Computed values

isolated neutral K–Sb diatomic system, pair energy minus the sum of the isolated-atom energies, lowest state found | scalar-relativistic MP2 (remark: not checked against measurements) | interaction energy (1.2 Å apart): 80.04 eV | interaction energy (1.3 Å apart): 55.08 eV | interaction energy (1.4 Å apart): 37.88 eV | interaction energy (1.5 Å apart): 26.14 eV | interaction energy (1.6 Å apart): 18.18 eV | interaction energy (1.8 Å apart): 9.073 eV
clean NiSi(010) (Pnma setting, b the shortest axis), Cl atom (bonded to Si, and to Ni of the surface; one of 2 alike) of intact adsorbed SiCl4, adsorbed at a surface density of 0.89 × 10¹⁴ per cm² | RPBE ΔSCF on r2SCAN+rVV10 geometries (remark: not checked against measurements; the thin slab distorts; the surface is metastable, as it has a lower form; at best metastable, as a reacted form is lower) | core-level Cl 2p3/2 binding-energy shift (relative to Cl bonded to Si in gaseous SiCl4, after adding the adsorbate-free surface's work function): -3.61 eV
a-Si3N4 slab terminated by NH2 (4.3 nm⁻²) and NH (4.3 nm⁻²), dicarbonyl(cyclopentadienyl)(ethyl)ruthenium adsorbed, slab cell with a surface area of 1.16 nm² | transition-state theory on r2SCAN+rVV10 (remark: not checked against measurements; one patch of a glass that a learned potential made; the slab has a lower form) | Arrhenius activation energy of molecular desorption (250 °C): 0.70 eV | log10 of the prefactor of molecular desorption in s⁻¹ (250 °C): 17.7 | log10 of the rate constant of molecular desorption in s⁻¹ (150 °C): 9.3 | log10 of the rate constant of molecular desorption in s⁻¹ (250 °C): 10.9 | log10 of the rate constant of molecular desorption in s⁻¹ (350 °C): 12.0 | log10 of the rate constant of molecular desorption in s⁻¹ (450 °C): 12.7
gaseous Nb(OH)4⁻, singlet, anion of: tetrahydroxoniobium | r2SCAN-D4//ωB97X-D3(BJ) | electronic energy of the triplet relative to the singlet: 0.13 eV
InCl3 adsorbed on monolayer MoS2 (freestanding), molecular adsorbate, areal density 0.72 nm⁻² | rev-vdW-DF2//r2SCAN+rVV10 (remark: not checked against measurements; counts from the monomer, though the vapour can be largely dimers) | adsorption energy (negative if bound): -0.71 eV
Rh (Fm-3m), isolated 0.76 nm thick (100) slab, thickness of 4 atomic planes | PBEsol on rescaled r2SCAN geometries (remark: functionals differ widely on its moments) | density of states at the Fermi level: 2.18 states/(eV atom)
β-Ga2O3 (C2/m), Cu on Ga's site, charge +1, spin 3/2, on the Ga site with 6 O at a mean 2.00 Å, about Cs symmetry, nucleus: Cu with 6 O at 1.94 to 2.03 Å, part of the defect and with the most spin | DFT-HSE06 (remark: transition-metal guests' couplings missed their lab check; the orbital term is left out, and may be large) | axial ⁶³Cu hyperfine coupling b (A∥ = a + 2b): -9.81 MHz
V_O in a TiN(001)/a-Ta2O5/TiN(001) stack, 2.1 Å from the terminating plane of the electrode at interface 1, local bonding 2 Ta + 1 Ti, density per area 8.6×10¹³ cm⁻² | DFT-r2SCAN (remark: one site in one model) | number of Bader electrons that the electrode gains from the defect: 0.18 | shortest distance across the vacancy, Ta-Ti: 2.98 Å
monoclinic P21/c Hf0.5Zr0.5O2 co-doped with Lu (3.12%) and Ta (3.12%) on the cation sublattice, no applied stress, one SQS realization with cell contents Hf15Zr15LuTaO64 | HSE06 on r2SCAN+rVV10 geometries (remark: not checked against measurements) | energy relative to the polar Pca21 phase: -63.1 meV per formula unit
Si(111) terminated with one Cl per outermost Si atom, etch step (*Si)SiCl3 + HCl(g) → *SiH + SiCl4(g) (HCl breaking the last Si-Si back bond; once the site has reacted with 2 HCl), A = 1.15 nm² per surface cell | RPBE//r2SCAN+rVV10 (remark: not checked against measurements; includes the strain of a crowded layer) | adsorption energy before reaction (negative if bound): 0.06 eV | reaction energy (from the separated reactants to the separated products): -4.22 eV
amorphous InGaZnO4 of low density (5.24 g/cm³), O atom (bonded to 1 In, 1 Ga and 1 Zn; 2.85 Å from the defect) at interstitial H (charge +1; as a hydroxyl; nearest metals Zn at 2.6 Å, In at 2.6 Å, In at 2.7 Å, Zn at 2.9 Å and Zn at 3.1 Å) | DFT-r2SCAN (remark: not checked against measurements; a learned potential made the glass; without the cell's charged background, about 0.2 eV higher per unit of positive charge; with the core hole its sign may differ) | initial-state O 1s binding-energy shift (relative to its element's mean in the defect-free film): -0.41 eV | initial-state O 1s binding-energy shift (relative to the same atom without the defect): 0.15 eV
amorphous In-Ga-Zn-O (In:Ga:Zn = 5:1:6), O atom (bonded to 1 In and 3 Zn at 1.94 to 2.19 Å), defect-free, melt-quenched sample 2 | r2SCAN with semicore states (remark: such values missed their lab check; a learned potential made the glass) | quadrupole coupling C_Q of ¹⁷O: -1.47 MHz
a-InZnO (In:Zn = 1:1), Zn atom (bonded to 4 O; 3.44 Å from the defect) at an O vacancy (charge +2; the missing O was bonded to 3 In and 2 Zn; nearest metals In at 2.0 Å, In at 2.4 Å, Zn at 2.5 Å, Zn at 2.7 Å and In at 2.7 Å) | HSE06 on r2SCAN geometries (remark: such values missed their lab check; a learned potential made the glass; the sign means little, as η is near 1) | quadrupole coupling C_Q of ⁶⁷Zn: -18.0 MHz
W(110)/a-HfO2/W(110), W atom (bonded to 1 O at 2.29 Å, 10 W at 2.60 to 3.35 Å and 1 Hf at 2.73 Å; in the electrode's outer plane) in a stack | DFT-r2SCAN (remark: one small model of the interface; the stack has a lower, rebuilt form) | Bader charge of W (ground state): -0.08 e
4H-SiC (P6_3mc), hydrogen–hydrogen defect pair (H_{i}–H_{i}), net magnetization 1 μB (q = -1), 0 μB (q = -2) | r2SCAN + one-dimensional multiphonon theory with HSE06 coupling (remark: one charge is never the lowest (negative U); the pair isn't bound at some charges; such values missed their lab check badly, and real capture can be far faster) | direct multiphonon capture cross-section at 300 K (electron capture at charge -1): 1.9e-18 cm²
hydroxylated monoclinic HfO2 (-111) facet with 2.3 terminal OH and 2.3 μ-OH groups per nm², Si atom (bonded to 3 H and N, and to 2 O of the surface) of intact adsorbed trisilylamine, adsorbed at a surface density of 0.76 × 10¹⁴ per cm² | r2SCAN ΔSCF on r2SCAN+rVV10 geometries (remark: its lab check passed, but had no case like this) | core-level Si 2p3/2 binding energy (from the vacuum level of the adsorbate-free surface, calibrated to one measured line): 105.91 eV
non-polar orthorhombic (Pbcn) HfO2 with Al on 12.5% of the cation sites and compensating vacancies on 3.12% of the O sites, with the dopants filling adjacent cation planes in turn, normal to the polar phase's a axis, stress-free, Hf28Al4O62 cell | r2SCAN+rVV10 | mean Bader charge of Al: 2.59 e | mean Bader charge of Hf: 2.73 e | mean Bader charge of O: -1.40 e
TiN(111), with a full layer of NH in the places of the next N, C atom (in C6H18HfN3; bonded to 3 H and N; one of 6 alike) of the adsorbed product of the step N-H* + Hf(NMe2)4 → N-Hf(NMe2)3* + HNMe2, coverage 1.08 per nm² | r2SCAN+rVV10 (remark: an idealized termination; the product may have lower forms) | shortest bond length C-H: 1.09 Å | longest bond length C-H: 1.11 Å | bond length C-N: 1.44 Å | height above the adsorbate-free surface's top heavy atom: 2.9 Å
amorphous Ta2O5 surface bearing 4.7 OH groups per nm², reaction O-[C4H12NSi]* + MoO2Cl2 → O-MoO2Cl* + [C4H12NSi]Cl at a full inhibitor layer of bis(dimethylamino)dimethylsilane (bound by SiMe2(NMe2)2 + H* → SiC4H12N* + C2H7N; 3.1 per nm²), less one molecule per cell,, cell footprint 1.27 nm², gas pressure set to 10 Pa | transition-state theory on rev-vdW-DF2//r2SCAN+rVV10 (remark: not checked against measurements; one patch of a glass that a learned potential made; the slab has a lower form; with estimated vibrations) | log10 of the net rate per site in s⁻¹, ignoring competing reactions (250 °C): -12.1 | log10 of the net rate per site in s⁻¹, ignoring competing reactions (400 °C): -9.6 | log10 of the net rate per site in s⁻¹, ignoring competing reactions (550 °C): -7.9
the gas-phase dissociation AcOMe → CH3CO + OCH3, parent molecule: methyl acetate | r2SCAN-D4//ωB97X-D3(BJ) (remark: not checked against measurements) | bond dissociation energy at 0 K: 4.02 eV
clean CoSi2(111) surface with Si–Co–Si trilayer termination, Cl atom (bonded to Si and Co of the surface) of reacted Si2Cl6 (split into Cl5Si2 (on Co) and Cl (on Co and Si)), adsorbed at a surface density of 0.91 × 10¹⁴ per cm² | RPBE ΔSCF on r2SCAN+rVV10 geometries (remark: its lab check passed, but had no case like this; other products may be lower) | core-level Cl 2p3/2 binding energy (from the Fermi level, calibrated to one measured line): 198.76 eV
bare Mo(110), tetrakis(dimethylamido)molybdenum adsorbed on a full inhibitor layer of (dimethylamino)trimethylsilane (bound by SiMe3(NMe2) → SiC5H14N* + ½ H2; 2.0 per nm²), less one molecule per cell,, 1.54 nm² cell | transition-state theory on rev-vdW-DF2//r2SCAN+rVV10 (remark: not checked against measurements; with estimated vibrations) | Arrhenius activation energy of molecular desorption (250 °C): 2.72 eV | log10 of the rate constant of molecular desorption in s⁻¹ (150 °C): -10.1 | log10 of the rate constant of molecular desorption in s⁻¹ (250 °C): -3.9 | log10 of the rate constant of molecular desorption in s⁻¹ (350 °C): 0.3
elementary step H2* + Cl* → HCl* + H* on Al3Sc(111) with mixed Al/Sc termination | harmonic transition-state theory on RPBE//rev-vdW-DF2 | log10 of the forward rate constant in s⁻¹ (200 °C, per site at unit coverages): 0.0 | log10 of the forward rate constant in s⁻¹ (300 °C, per site at unit coverages): 2.1 | log10 of the forward rate constant in s⁻¹ (400 °C, per site at unit coverages): 3.6 | log10 of the backward rate constant in s⁻¹ (300 °C, per site at unit coverages): 10.7
the aqueous half-reaction [Ce(NH3)(H2O)8]⁴⁺ + e⁻ ⇌ [Ce(NH3)(H2O)8]³⁺ | r2SCAN-D4/SMD//B3LYP-D4 with no outer waters and a literature proton hydration energy (remark: the same calculation in ωB97M-V/SMD missed its lab check; the method's mean absolute error on like measurements is 0.26 V; Ce's f orbital was held fixed, which can move it by several kJ/mol) | standard reduction potential vs SHE: 1.68 V